{"formula": "Pca21-phase Hf0.5Zr0.5O2 doped with 3.12% Al and 3.12% Ga (cation-site basis) and containing 1.56% compensating O vacancies (O-site basis)", "case": "σ = 0, Hf15Zr15AlGaO63 SQS (one configuration), homogeneous P reversal through Pbcm, O anions traversing the metal planes", "xc": "HSE06 on r²SCAN+rVV10 geometries", "remark": "not checked against measurements", "energy barrier for polarization reversal [meV per formula unit]": 167.0}
{"formula": "Zr-doped Pca21 HfO2, 50% of cation sites, with (100)-layered dopants occupying adjacent cation planes in sequence", "case": "lowest unconstrained ferroelectric switching pathway identified for 32 f.u., Hf16Zr16O64 supercell, zero external stress", "xc": "PBEsol", "remark": "not checked against measurements", "energy barrier for polarization reversal [meV per formula unit]": 55.2}
{"formula": "polar o-Hf0.25Zr0.75O2 with 6.25% of the cations replaced by Ce", "case": "zero stress, single Zr23Hf7Ce2O64 SQS cell, homogeneous polarization switching with polar and spacer layers interchanged", "xc": "r²SCAN+rVV10", "remark": "not checked against measurements; the band's highest image may be no saddle; another path to the same state is lower", "energy barrier for polarization reversal [meV per formula unit]": 98.1}
{"formula": "polar orthorhombic (Pca21) ZrO2 with Ge on 6.25% of the cation sites", "case": "(111) film at -1% biaxial strain, one quasi-random Zr30Ge2O64 cell, uniform polarization reversal with oxygen crossing the cation planes, through Pbcm", "xc": "r²SCAN+rVV10", "remark": "not checked against measurements", "energy barrier for polarization reversal [meV per formula unit]": 133.5, "energy difference between the reversed and initial states at fixed dopant positions [meV per formula unit]": -5.6, "c-axis spontaneous polarization, half the polarization change on switching [μC/cm²]": 76.0, "out-of-plane spontaneous polarization [μC/cm²]": 45.0}
{"formula": "Sr-substituted wurtzite ZnO (33.3% cation-site substitution)", "case": "zero stress, single Zn32Sr16O48 SQS, homogeneous polarization switching via the nonpolar h-BN-like phase", "xc": "r²SCAN+rVV10", "remark": "not checked against measurements", "energy barrier for polarization reversal [meV per formula unit]": 119.8, "energy difference between the reversed and initial states at fixed dopant positions [meV per formula unit]": -8.0, "c-axis spontaneous polarization, half the polarization change on switching [μC/cm²]": 67.8}
{"formula": "cation-codoped polar orthorhombic Hf0.5Zr0.5O2 containing Sc (6.25% of cation sites) and Ta (6.25% of cation sites)", "case": "zero stress, single Hf14Zr14Sc2Ta2O64 SQS cell, homogeneous polarization switching with polar and spacer layers interchanged", "xc": "LDA", "remark": "not checked against measurements; another path to the same state is lower", "energy barrier for polarization reversal [meV per formula unit]": 133.4}
{"formula": "Lu-substituted wurtzite Al0.75Sc0.25N (4.17% cation-site substitution)", "case": "stress-free, one Al34Sc12Lu2N48 SQS, most favourable unconstrained ferroelectric reversal path identified in a cell of 48 f.u.", "xc": "LDA", "remark": "not checked against measurements", "energy barrier for polarization reversal [meV per formula unit]": 70.0}
{"formula": "In-substituted wurtzite AlN (8.33% cation-site substitution)", "case": "+3% biaxially strained (0001) film, disorder represented by a single Al44In4N48 SQS, concerted polarization flip through the flat-layered hexagonal structure", "xc": "r²SCAN+rVV10", "remark": "not checked against measurements", "energy barrier for polarization reversal [meV per formula unit]": 258.9, "energy difference between the reversed and initial states at fixed dopant positions [meV per formula unit]": 0.1, "c-axis spontaneous polarization, half the polarization change on switching [μC/cm²]": 118.8}
{"formula": "polar orthorhombic (Pca21) Hf0.5Zr0.5O2 with Al on 6.25% of the cation sites, compensating vacancies on 1.56% of the O sites and uncompensated vacancies on 3.12% of the O sites", "case": "stress-free, one quasi-random Hf15Zr15Al2O61 cell, uniform polarization reversal with oxygen crossing the cation planes, through Pbcm", "xc": "r2SCAN", "remark": "not checked against measurements", "energy barrier for polarization reversal [meV per formula unit]": 154.6, "energy difference between the reversed and initial states at fixed dopant positions [meV per formula unit]": 34.5, "c-axis spontaneous polarization, half the polarization change on switching [μC/cm²]": 72.7}
{"formula": "polar orthorhombic ZrO2 (space group 29) with cation-site Ca at 3.12% and compensating O vacancies on 1.56% of the O sublattice", "case": "(001) layer under equibiaxial strain of +2%, one Zr31CaO63 special quasi-random cell, domain-wall-free switching through Pbcm with oxygen displaced across the cation layers", "xc": "PBEsol", "remark": "not checked against measurements", "energy barrier for polarization reversal [meV per formula unit]": 140.3, "energy difference between the reversed and initial states at fixed dopant positions [meV per formula unit]": 0.0, "c-axis spontaneous polarization, half the polarization change on switching [μC/cm²]": 68.0}
{"formula": "polar orthorhombic Hf0.5Zr0.5O2 (space group 29) with cation-site Ca at 3.12% and compensating O vacancies on 1.56% of the O sublattice", "case": "(111) layer under equibiaxial strain of +2%, one Zr16Hf15CaO63 special quasi-random cell, domain-wall-free switching through Pbcm with oxygen displaced across the cation layers", "xc": "LDA", "remark": "not checked against measurements", "energy barrier for polarization reversal [meV per formula unit]": 158.1, "energy difference between the reversed and initial states at fixed dopant positions [meV per formula unit]": -0.6, "c-axis spontaneous polarization, half the polarization change on switching [μC/cm²]": 68.8}
{"formula": "B-substituted wurtzite AlN (16.7% cation-site substitution)", "case": "0% biaxially strained (0001) film, disorder represented by a single Al40B8N48 SQS, concerted polarization flip through the flat-layered hexagonal structure", "xc": "PBEsol", "remark": "not checked against measurements", "energy barrier for polarization reversal [meV per formula unit]": 351.7, "energy difference between the reversed and initial states at fixed dopant positions [meV per formula unit]": 1.2}
{"formula": "polar orthorhombic ZrO2 (space group 29) with cation-site Cr at 12.5% and compensating O vacancies on 3.12% of the O sublattice", "case": "zero stress, single Zr28Cr4O62 SQS cell, homogeneous polarization switching with polar and spacer layers interchanged", "xc": "r2SCAN", "remark": "not checked against measurements", "energy barrier for polarization reversal [meV per formula unit]": 66.4, "energy difference between the reversed and initial states at fixed dopant positions [meV per formula unit]": 38.1, "c-axis spontaneous polarization, half the polarization change on switching [μC/cm²]": 40.7}
{"formula": "polar orthorhombic (Pca21) HfO2 with Sr on 3.12% of the cation sites and compensating vacancies on 1.56% of the O sites", "case": "(111) film at 0% biaxial strain, one quasi-random Hf31SrO63 cell, uniform polarization reversal through the tetragonal structure", "xc": "LDA", "remark": "not checked against measurements; the tetragonal structure is distorted", "energy barrier for polarization reversal [meV per formula unit]": 64.7, "energy difference between the reversed and initial states at fixed dopant positions [meV per formula unit]": 28.4, "c-axis spontaneous polarization, half the polarization change on switching [μC/cm²]": 52.0}
{"formula": "wurtzite Al0.75Sc0.25N with In on 8.33% of the cation sites", "case": "stress-free, one quasi-random Al32Sc12In4N48 cell, uniform polarization reversal through the layered hexagonal structure", "xc": "HSE06 on r²SCAN+rVV10 geometries", "remark": "not checked against measurements", "energy barrier for polarization reversal [meV per formula unit]": 150.2}
{"formula": "polar orthorhombic (Pca21) HfO2 with Sc on 6.25% of the cation sites and F on 3.12% of the anion sites", "case": "stress-free, one quasi-random Hf30Sc2O62F2 cell, uniform polarization reversal with oxygen crossing the cation planes, through Pbcm", "xc": "LDA", "remark": "not checked against measurements", "energy barrier for polarization reversal [meV per formula unit]": 157.3, "energy difference between the reversed and initial states at fixed dopant positions [meV per formula unit]": 0.0, "c-axis spontaneous polarization, half the polarization change on switching [μC/cm²]": 65.8}
{"formula": "cation-codoped polar orthorhombic Hf0.5Zr0.5O2 containing In (12.5% of cation sites) and Nb (12.5% of cation sites)", "case": "stress-free, one Hf12Zr12In4Nb4O64 SQS, most favourable unconstrained ferroelectric reversal path identified in a cell of 32 f.u.", "xc": "PBEsol", "remark": "not checked against measurements", "energy barrier for polarization reversal [meV per formula unit]": 39.9}
{"formula": "polar orthorhombic ZrO2 (space group 29) with cation-site Bi at 6.25% and compensating O vacancies on 1.56% of the O sublattice", "case": "zero stress, single Zr30Bi2O63 SQS cell, homogeneous polarization switching with polar and spacer layers interchanged", "xc": "r2SCAN", "remark": "not checked against measurements", "energy barrier for polarization reversal [meV per formula unit]": 39.8, "energy difference between the reversed and initial states at fixed dopant positions [meV per formula unit]": 24.7, "c-axis spontaneous polarization, half the polarization change on switching [μC/cm²]": 44.2}
{"formula": "Lu-substituted wurtzite GaN (25% cation-site substitution)", "case": "zero stress, single Ga36Lu12N48 SQS, homogeneous polarization switching via the nonpolar h-BN-like phase", "xc": "PBEsol", "remark": "not checked against measurements", "energy barrier for polarization reversal [meV per formula unit]": 275.9, "energy difference between the reversed and initial states at fixed dopant positions [meV per formula unit]": 5.6, "c-axis spontaneous polarization, half the polarization change on switching [μC/cm²]": 117.3}
{"formula": "polar orthorhombic (Pca21) HfO2 with Y on 6.25% of the cation sites, Si on 3.12% of the cation sites and compensating vacancies on 1.56% of the O sites", "case": "stress-free, one quasi-random Hf29Y2SiO63 cell, uniform polarization reversal with oxygen crossing the cation planes, through Pbcm", "xc": "r²SCAN+rVV10", "remark": "not checked against measurements", "energy barrier for polarization reversal [meV per formula unit]": 150.7, "energy difference between the reversed and initial states at fixed dopant positions [meV per formula unit]": 10.7, "c-axis spontaneous polarization, half the polarization change on switching [μC/cm²]": 71.1}
{"formula": "polar orthorhombic (Pca21) HfO2 with Gd on 3.12% of the cation sites and F on 1.56% of the anion sites", "case": "stress-free, one quasi-random Hf31GdO63F cell, uniform polarization reversal with oxygen crossing the cation planes, through Pbcm", "xc": "r2SCAN", "remark": "not checked against measurements", "energy barrier for polarization reversal [meV per formula unit]": 176.5, "energy difference between the reversed and initial states at fixed dopant positions [meV per formula unit]": -0.1, "c-axis spontaneous polarization, half the polarization change on switching [μC/cm²]": 68.2}
{"formula": "Mg-Ta co-doped wurtzite GaN with 25% Mg and 12.5% Ta on the cation sites", "case": "stress-free, one Ga30Mg12Ta6N48 SQS, most favourable unconstrained ferroelectric reversal path identified in a cell of 48 f.u.", "xc": "r2SCAN", "remark": "not checked against measurements", "energy barrier for polarization reversal [meV per formula unit]": 74.5}
{"formula": "polar orthorhombic (Pca21) HfO2 with La on 3.12% of the cation sites, Sc on 3.12% of the cation sites and compensating vacancies on 1.56% of the O sites", "case": "stress-free, one quasi-random Hf30LaScO63 cell, uniform polarization reversal with the polar and spacer layers swapping roles", "xc": "PBEsol", "remark": "not checked against measurements; another path to the same state is lower", "energy barrier for polarization reversal [meV per formula unit]": 89.8}
{"formula": "polar orthorhombic ZrO2 (space group 29) with cation-site Bi at 12.5% and compensating O vacancies on 3.12% of the O sublattice", "case": "σ = 0, Zr28Bi4O62 SQS (one configuration), homogeneous P reversal through Pbcm, O anions traversing the metal planes", "xc": "HSE06 on r²SCAN+rVV10 geometries", "remark": "not checked against measurements", "energy barrier for polarization reversal [meV per formula unit]": 182.4}